Ca2FeAlPO3 [P4/nmm] by r2SCAN => site magnetic moment (max.) 2.26 μB, magnetization 0.00 T, energy gain of the FM state over the most stable alternative spin configuration -160 meV per magnetic atom
Lu2WO6 [P2/c], temperature: 300 by HSE06 => largest eigenvalue of the κ_l tensor at room temperature (HSE06 + BTE) 5.06 W/(m K), average lattice thermal conductivity without isotope scattering at room temperature from the Boltzmann transport equation using HSE06 4.51 W/(m K), four-phonon scattering fraction for heat-carrying phonons at room temperature (BTE, HSE06) 4.8 %, phonon mean free path at 50% cumulative lattice thermal conductivity at room temperature (BTE, HSE06) 45.6 nm, κ_lat (a axis, 300 K, HSE06 BTE) 4.36 W/(m K), b-axis lattice thermal conductivity at room temperature (HSE06, phonon BTE) 5.06 W/(m K)
Sc2SeS2 [Immm], temperature: 600, carriers: electrons, doping: 19 by r2SCAN's bands with HSE06's correction to the gap (with spin-orbit coupling) => calculated band gap including spin-orbit coupling 2.10 eV
Cu3Au-type Mg3In by r2SCAN => signed spin polarisation of the current (majority +, minority −) 0.00 %, smallest principal value of the plasma frequency tensor 7.79 eV, ħω_p (largest principal component) 7.79 eV, ρλ figure of merit 9.7 10⁻¹⁶ Ω m², best-axis resistivity scaling figure of merit ρ_0 × λ 9.7 10⁻¹⁶ Ω m², ρ × λ (worst-case axis) 9.7 10⁻¹⁶ Ω m²
Sc3TiN4 [Cmmm] by r2SCAN => r2SCAN resistivity of a square wire of width 8 nm at room temperature, including any spin-orbit correction 26.7 μΩ cm, τ_Drude(300 K) 14.94 fs, phonon-limited resistivity at 77 K from the Ziman formula (r2SCAN, including any spin-orbit correction) 0.73 μΩ cm, ħω_p (r²SCAN) 4.69 eV, relative increase in electron-phonon resistivity with temperature at room temperature in r²SCAN (spin-orbit correction included, if any) 0.494 % per K, maximum-to-minimum directional resistivity ratio from r2SCAN with any spin-orbit coupling correction 1.18
ZnAl2GeN4 [Pmn2_1] by r2SCANh => static ε_r 8.7
La4Bi2O [I4/mmm] by r2SCAN+rVV10 => average volume per atom 29.7 Å3/atom
BaWN3 [P21/c] by Boltzmann equation in r2SCAN => off-diagonal share of the lattice thermal conductivity at room temperature from r2SCAN Boltzmann transport 7.78 %, highest-to-lowest directional ratio of lattice thermal conductivity κ_l at room temperature obtained by solving the BTE with r2SCAN force constants 1.92, lattice thermal conductivity along the least conductive direction at room temperature (BTE, r2SCAN) 2.01 W/(m K), mean phonon Γ/ω at room temperature (r2SCAN BTE) 1.87 %, orientation-averaged phonon thermal conductivity at room temperature from r²SCAN Boltzmann transport calculations 3.12 W/(m K), direction-averaged κ_L (r2SCAN, 300 K, 20 nm grains) 1.68 W/(m K)
Ni4TiGeO8 [F-43m], temperature: 300, mass of: Ti, mass: 72.6 by Boltzmann equation in r2SCAN+U, with Ti's mass set to 72.6 => mean phonon Γ/ω at room temperature (r2SCAN+U BTE, atomic mass of one species altered) 1.20 %, coherence fraction κ_C/κ_L at room temperature (r2SCAN+U, BTE, one element's mass changed) 1.78 %, four-phonon scattering fraction for heat-carrying phonons at room temperature (BTE, r2SCAN+U, one element's mass changed) 3.2 %, mean free path Λ_50 at which the normalised cumulative κ_lat reaches 0.5 (r²SCAN+U BTE, one element's mass modified, T = 300 K) 155.9 nm
Cu2ZnGeTe2S2 [P1], temperature: 300, bands: hse06, carriers: electrons, doping: 19 by r2SCAN's bands fitted to HSE06's (with spin-orbit coupling) => E_g of the adopted band structure in HSE06 with spin-orbit interaction 1.27 eV
Y2Zr2N3 (31-1) [C2/m] by r2SCAN => surface energy γ 1.30 J m⁻²
Ba3Zn2Sb4 (001) [C2/m] by r2SCAN+rVV10 => surface energy γ 0.61 J m⁻²